DFT results

| Compound | Case | Functional | Remark | Vertical level above valence band of monoclinic HfO2 (charge -1 to 0) [eV] | Relaxation energy after the vertical transition (charge -1 to 0) [eV] | Mass-weighted displacement ΔQ between the charge states (0/-1) [amu^½ Å] |
|---|---|---|---|---|---|---|
| interstitial Hf near the interface of monoclinic HfO2(001) on amorphous SiO2 | 1.1 Å into the amorphous SiO2 from interface 2, bonded to 5 O at charge +4, bonded to 6 O at charge -2 | HSE06 | one site in one model; one charge is only metastable; includes a wider rearrangement of the stack; the defect moves or rebonds away from this site; this method missed its lab check; includes rebonding | 3.53 | 2.24 | 11.6 |